Calculated properties

ωB97M-V//r2SCAN+rVV10 predicts that aniline adsorbed on amorphous SiO2 with 4.1 F per nm² (coverage 0.69 per nm², intact) (remark: not checked against measurements; one small patch, and a learned potential made the glass; the surface is metastable, as it has a lower form) has an adsorption energy (negative if bound) of -0.77 eV. rev-vdW-DF2//r2SCAN+rVV10 predicts that AlCl3 adsorbed on Ge(100)-(2×1), with one SH and one H on each dimer, and every SH on the same side of the row (coverage 0.78 per nm², intact) (remark: not checked against measurements; counts from the monomer, though the vapour can be largely dimers) has an adsorption energy (negative if bound) of -1.25 eV. optB88-vdW//rev-vdW-DF2 gives Al(C2H5)2(dmap) adsorbed on Al/Ni-terminated NiAl(110) (dmap: 1-dimethylamino-2-propoxide) (remark: the same calculation in rev-vdW-DF2 missed its lab check) an adsorption energy (negative if bound) of -1.85 eV and a formation energy (against Al(s), CH4(g), H2O(g), NH3(g) and H2(g)) of 3.61 eV. rev-vdW-DF2 predicts that RuO3 adsorbed on Ru(10-15) (remark: this method missed its lab check) has an adsorption energy (negative if bound) of -6.37 eV and a formation energy (against Ru(s), H2O(g) and H2(g)) of -0.31 eV. rev-vdW-DF2//r2SCAN+rVV10 gives Cl2 adsorbed on hydroxylated bixbyite Y2O3(111), with 3.1 bridging OH per nm² (coverage 0.52 per nm², intact) (remark: not checked against measurements; partly dissociated, with a bond stretched by over 18%) an adsorption energy (negative if bound) of -1.20 eV. r2SCAN+rVV10 gives atomic H on bare m-ZrO2 (001) (coverage 0.93 per nm²) (remark: not checked against measurements; the surface is metastable, as it has a lower form) an adsorption energy (negative if bound) of -1.72 eV and an adsorption energy (against half a free H2 molecule) of 0.62 eV. r2SCAN+rVV10//rev-vdW-DF2 predicts that CH3NH2 adsorbed on Rh(111) (remark: the same calculation in rev-vdW-DF2 missed its lab check; the slab's lower magnetic state isn't used) has an adsorption energy (negative if bound) of -1.50 eV and a formation energy (against CH4(g), NH3(g) and H2(g)) of -0.35 eV. HSE06-D3//r2SCAN+rVV10 gives AlMe2Cl adsorbed on bare diamond(100), with symmetric dimers (2×1) (coverage 0.99 per nm², intact) (remark: the same calculation in r2SCAN+rVV10 missed its lab check; partly dissociated, with a bond stretched by over 18%; counts from the monomer, though the vapour can be largely dimers; at best metastable, as a reacted form is lower in r2SCAN+rVV10) an adsorption energy (negative if bound) of -1.59 eV. RPBE//rev-vdW-DF2 gives WOCl3 adsorbed on the W (110) facet (remark: the same calculation in rev-vdW-DF2 missed its lab check) an adsorption energy (negative if bound) of -3.43 eV and a formation energy (against W(s), HCl(g), H2O(g) and H2(g)) of -3.85 eV. rev-vdW-DF2//r2SCAN+rVV10 predicts that CH2 adsorbed on bare α-Al2O3(0001) (coverage 0.73 per nm², intact) (remark: not checked against measurements) has an adsorption energy (negative if bound) of -3.05 eV. vdW-DF2 predicts that GeH4 on θ = 0.25 ML O (fcc hollows, 2×2) on Ir(111) (coverage 0.98 per nm², intact) (remark: not checked against measurements; at best metastable, as a reacted form is lower in r2SCAN+rVV10) has an adsorption energy (negative if bound) of -0.22 eV. HSE06-D3//r2SCAN+rVV10 predicts that SiCl4 adsorbed on an amorphous Si3N4 surface carrying 4.3 NH2 and 4.3 NH groups per nm² (coverage 0.86 per nm², intact) (remark: not checked against measurements; one small patch, and a learned potential made the glass; the surface is metastable, as it has a lower form; a bond of the surface opens) has an adsorption energy (negative if bound) of -1.20 eV. r2SCAN+rVV10 gives bare Si(111)-(2×2) with adatoms and rest atoms, with adsorbed SiH4 (coverage 0.65 per nm², intact) (remark: this method missed its lab check) an adsorption energy (negative if bound) of -0.25 eV. optB88-vdW//rev-vdW-DF2 gives CH3C(CH2)CH3 adsorbed on the Mo (321) facet (remark: the same calculation in rev-vdW-DF2 missed its lab check) an adsorption energy (negative if bound) of -1.67 eV and a formation energy (against CH4(g) and H2(g)) of 1.60 eV. vdW-DF2 gives atomic N adsorbed on bare TiN(100) (coverage 0.86 per nm²) (remark: the same calculation in r2SCAN+rVV10 missed its lab check; a bond of the surface opens) an adsorption energy (negative if bound) of -3.88 eV and an adsorption energy (against half a free N2 molecule) of 1.24 eV. optB88-vdW//rev-vdW-DF2 predicts that cyclo[CH2CH2CH2CH2CH2CH2CH2CH2]* on Al-terminated θ-CuAl2(001) (remark: the same calculation in rev-vdW-DF2 missed its lab check) has an adsorption energy (negative if bound) of -0.66 eV and a formation energy (against CH4(g) and H2(g)) of 4.80 eV. rev-vdW-DF2 predicts that C6H6 adsorbed on Si-terminated tetragonal MoSi2(112) (remark: this method missed its lab check) has an adsorption energy (negative if bound) of -0.87 eV and a formation energy (against CH4(g) and H2(g)) of 5.49 eV. rev-vdW-DF2 predicts that NO/C49-TiSi2(021) (Si-terminated, a < c < b) (remark: this method missed its lab check; the surface itself rearranges) has an adsorption energy (negative if bound) of -2.73 eV and a formation energy (against NH3(g), H2O(g) and H2(g)) of 1.49 eV. r2SCAN+rVV10//rev-vdW-DF2 gives CH3CH(OH)CH2NCH2 adsorbed on Ni-terminated δ-Ni2Si(100) (axes b < a < c) (remark: the same calculation in rev-vdW-DF2 missed its lab check) an adsorption energy (negative if bound) of -2.18 eV and a formation energy (against CH4(g), NH3(g), H2O(g) and H2(g)) of 3.43 eV. r2SCAN+rVV10 predicts that XeF2 adsorbed on the chlorine-terminated Si0.5Ge0.5(100) surface with a (2×1) dimer reconstruction and a single Cl on each dimer atom (coverage 0.82 per nm², intact) (remark: not checked against measurements; one random arrangement of the alloy; at best metastable, as a reacted form is lower in r2SCAN+rVV10) has an adsorption energy (negative if bound) of -0.43 eV. r2SCAN+rVV10 predicts that adsorbed TiF4 on a fluorinated monoclinic HfO2 (-111) surface carrying 18.3 F atoms per nm² (coverage 0.76 per nm², intact) (remark: not checked against measurements; the surface is metastable, as it has a lower form; a bond of the surface opens) has an adsorption energy (negative if bound) of -1.03 eV. rev-vdW-DF2 predicts that Al(C2H5)2(acac) adsorbed on Al-terminated RuAl(100) (acac: acetylacetonate) (remark: this method missed its lab check) has an adsorption energy (negative if bound) of -2.72 eV and a formation energy (against Al(s), CH4(g), H2O(g) and H2(g)) of 3.52 eV. RPBE//rev-vdW-DF2 predicts that ZrCl4 adsorbed on Si-terminated ZrSi2(021) (axes c < a < b) (remark: the same calculation in rev-vdW-DF2 missed its lab check) has an adsorption energy (negative if bound) of 0.02 eV and a formation energy (against Zr(s), HCl(g) and H2(g)) of -5.48 eV. r2SCAN+rVV10 predicts that SOCl2 on bare CoSi2(111) terminated by a Si-Co-Si trilayer (coverage 0.91 per nm², intact) (remark: not checked against measurements; at best metastable, as a reacted form is lower in r2SCAN+rVV10) has an adsorption energy (negative if bound) of -0.83 eV.